Simulation summary

* C₁₃H₂₀N₂O (P-1): r²SCAN+rVV10 shifted to the HSE06 gap refractive index at 589 nm (at 32° from a) 1.61, refractive index at 589 nm (at 29° from c) 1.74, refractive index at 589 nm (at 28° from b) 1.76
* In1 S2 Ti1 (C2/m): r2SCAN nearest neighbours (Ti–S) 2.43 Å, nearest neighbours (In–S) 3.19 Å